Computed values

Calculations on gaseous W(O)HBr3 with PBE0-D3(BJ) yield a coordination bond length W-O, central atom to ligand of 1.667 angstrom, a coordination bond length W-H, central atom to ligand of 1.685 angstrom, a minimum W-Br distance from the central atom to a ligand of 2.416 angstrom, a longest W-Br bond length, centre to ligand of 2.428 angstrom, an intrinsic atomic orbital (IAO) charge of the central W atom of 1.31 e and a net Bader charge on the W center of 2.32 e. Calculations on the WO3 model cluster WO2(OH)-OWO2OH at the first transition state of its tungsten–oxygen bond cleavage by HBr in aqueous medium (3 further explicit waters, etchant at 1 mol/L, its parts already together, a path on which the metal first binds the new group; at this point: W-Br forms) with B3LYP-D4/C-PCM yield a distance between the central W and the leaving O of 2.027 angstrom, an imaginary-mode frequency νi (magnitude) of 43 cm-1, a bond-forming W–Br distance of 3.795 angstrom and a bond angle between the attacking and departing groups of 53 degrees. Calculations on gaseous W(O)Et4 with PBE0-D3(BJ) yield a coordination bond length W-O, central atom to ligand of 1.688 angstrom, a minimum W-C distance from the central atom to a ligand of 2.116 angstrom, a longest W-C bond length, centre to ligand of 2.199 angstrom, an intrinsic atomic orbital (IAO) charge of the central W atom of 1.54 e and a net Bader charge on the W center of 2.29 e. With ωB97X-D3(BJ), we obtain for gaseous WO2F⁺ (singlet, cation of: fluorodioxotungsten) a tungsten–oxygen distance (centre to ligand) of 1.663 angstrom, a r(W-F) of 1.813 angstrom, a F–W–O valence angle of 107 degrees and a θ_O-W-O of 104 degrees.